DFT results

1. WSnS2Se2 [P-6m2]: PBE+D3(BJ) density of electronic states g(E) within roughly 0.2 eV on either side of the Fermi level 0.294 states/eV per atom
2. BiRbO3 [Pm-3m]: PBEsol density of electronic states g(E) within roughly 0.2 eV on either side of the Fermi level 0.412 states/eV per atom, modulus of rigidity (Hill average) 72.53 GPa, polycrystalline Young's modulus (Hill) 172.7 GPa, stiffness matrix element C11 231.0 GPa, stiffness matrix element C12 24.05 GPa, stiffness matrix element C44 56.99 GPa
3. Gd3AlC [Pm-3m]: LDA density of electronic states g(E) within roughly 0.2 eV on either side of the Fermi level 0.529 states/eV per atom, degree of spin polarisation around EF -17.13 %, max. atomic spin moment ms 6.952 Bohr magnetons
4. Ti2Pt2S4Te3Se, sheet: PBEsol (remark: doubtful) density of electronic states g(E) within roughly 0.2 eV on either side of the Fermi level 0.259 states/eV per atom
5. TaAlP2Cl2 [P2/m]: r²SCAN+rVV10 (remark: doubtful) density of electronic states g(E) within roughly 0.2 eV on either side of the Fermi level 0.457 states/eV per atom
6. Pb5CoY [P4/mmm]: PBE density of electronic states g(E) within roughly 0.2 eV on either side of the Fermi level 0.631 states/eV per atom, degree of spin polarisation around EF -25.73 %, max. atomic spin moment ms 0.926 Bohr magnetons
7. ordered Ta0.5Nb0.5N [P-6m2], +4.5% uniaxial strain along [11-20], other dimensions held: TPSS density of electronic states g(E) within roughly 0.2 eV on either side of the Fermi level 0.066 states/eV per atom
8. NiCoSi [F-43m]: LDA density of electronic states g(E) within roughly 0.2 eV on either side of the Fermi level 1.462 states/eV per atom, mean Fermi velocity ⟨vF⟩ 2.101 10⁵ m/s, degree of spin polarisation around EF -50.63 %, max. atomic spin moment ms 0.662 Bohr magnetons